Calculated properties

We ran LDA on C8H12S4 [P-1] (at 1.5 gigapascals) (remark: doubtful) and found that its electron effective mass is 1.95 electron masses.
We ran r²SCAN on CaAl2P2 [R-3m] and found that its electron effective mass is 0.36 electron masses.
When Si3Ge5O16 [P1] (at 1.5 gigapascals) is calculated with GGA-PBEsol, the electron effective mass is 0.44 electron masses.
We ran rev-vdW-DF2 on N [Immm] (at 3 gigapascals) and found that its electron effective mass is 1.45 electron masses.
When AsOFCl2 [P21/c] (at 2 GPa) is calculated with r2SCAN+D3(BJ), the electron effective mass is 0.85 electron masses.
We ran GGA-PBEsol on In3Al2PSb4 [C2] (-1.5% isotropic strain within the (001) plane) and found that its electron effective mass is 0.05 electron masses.
We ran GGA-PBEsol on InGa6N7 [R3m] (-1.5% uniaxial strain along [1-100], other dimensions held) and found that its electron effective mass is 0.13 electron masses.
When TiPdPb [F-43m] is calculated with GGA-PBEsol, the electron effective mass is 0.85 electron masses.
When LiVRhTl [F-43m] is calculated with LDA, the electron effective mass is 0.58 electron masses.
When PdZnC4N4 [P42/mcm] (at 3 gigapascals) is calculated with SCAN+rVV10, the electron effective mass is 1.35 electron masses.
We ran HSE on Zn3S2Se [P-4m2] and found that its electron effective mass is 0.17 electron masses.
We ran BLYP on InAlPAs [P3m1] and found that its electron effective mass is 0.04 electron masses.
When Cs2MnF6 [P-3m1] (-1% isotropic strain within the (0001) plane) is calculated with GGA-PBEsol (remark: doubtful), the electron effective mass is 8.93 electron masses.
We ran r²SCAN on Ga3Al3Sb2PAs3 [Cm] (uniaxial [100] strain of +3%, laterally clamped) and found that its electron effective mass is 0.22 electron masses.
When La2S2Se [R-3m] is calculated with LDA (VWN) (remark: doubtful), the electron effective mass is 1.47 electron masses.
When In3Ga4P6As [Cm] (-1.5% isotropic strain within the (100) plane) is calculated with r²SCAN, the electron effective mass is 0.10 electron masses.
When SrMgSn2O6 [R3] is calculated with HSE, the electron effective mass is 0.32 electron masses.
We ran AM05 on CsAlSe2 [C2/c] and found that its electron effective mass is 0.28 electron masses.
When Ba4Hf3O10 [I4/mmm] is calculated with LAK, the electron effective mass is 1.26 electron masses.
We ran rSCAN on AgCu7O4 [C2/m] and found that its electron effective mass is 2.12 electron masses.
We ran HSE on SrCu2O2 [I41/amd] (uniaxial [110] strain of +2.25%, laterally clamped) and found that its electron effective mass is 0.38 electron masses.
We ran r²SCAN on Ge2SnO4 [C2/m] and found that its electron effective mass is 0.46 electron masses.
When ScAg2InS4 [P2/m] is calculated with GGA-PBEsol, the electron effective mass is 0.33 electron masses.
When CdBH5 [C2/c] (-1.5% isotropic strain within the (001) plane) is calculated with GGA-PBEsol, the electron effective mass is 0.54 electron masses.